Calculated properties

Compound	Case	Theory	Remark	Result
thermal ALD of CuAl2 on Al-terminated θ-CuAl2(001) from [CuCl]3, then Al(CH3)3, then H2	doses: 10 Pa for 2 s then 100 Pa for 10 s then 100 Pa for 10 s, with 5 s purges	a mean-field microkinetic model on rev-vdW-DF2 (worse than guessing on published processes)	this model missed its lab check; growth may be false or begin too cold, as the functionals may put it too far downhill; growth from the precursor alone may be false; saturation is unsure, as dense layers rebuild the surface; self-limited growth, off the film's composition, with solid C favoured; not yet steady	net areal density of Cu atoms added per cycle at 300 °C 4.0 atoms/nm²
Cu growth on Cu(111) by thermal ALD with alternating pulses of Cu(acac)2 and HCHO	doses: 10 Pa for 2 s then 100 Pa for 10 s, with 5 s purges, acac: acetylacetonate	a mean-field microkinetic model on rev-vdW-DF2 (worse than guessing on published processes)	this model missed its lab check; the precursor already loosens a ligand as it lands; the model has no sink for the precursor's carbon, so any that stays limits growth; no growth of Cu, with solid C favoured; that may be false, as this functional puts deposition too far uphill	net areal density of Cu atoms added per cycle at 200 °C 0.00 atoms/nm²